Simulation summary

formula & system & functional & remark & result \\
\hline
substitutional As on one Si site 2.5 Å below the Si-terminated (112) surface of tetragonal MoSi2 & - & RPBE on rescaled rev-vdW-DF2 geometries & the same calculation in rev-vdW-DF2 missed its lab check on pure metals & energy change on replacing one silicon atom with arsenic drawn from gaseous AsH3 less 3/2 H2, the removed atom going to solid silicon 0.44 eV; segregation energy relative to the equivalent site 4.4 Å below the surface (negative if this site is favored) 0.11 eV \\
AlN(10-10), with one NH2 on each top Al and one H on each top N, after adsorbing 8.6 HF per nm² & 0.93 nm² cell & r2SCAN+rVV10 & a rebuilt layer, which a real surface needn't reach & mean Bader charge before modification of surface Al bonded to 1 F of the added atoms 2.51 e; mean Bader charge of surface Al bonded to 1 added F, after modification 2.54 e; average initial length of the Al–N back bonds left unbroken by the modification, for surface Al atoms that bond to 1 added F 1.898 Å; mean d(Al–N) of intact back bonds, post-modification, surface Al with 1 added F 1.866 Å \\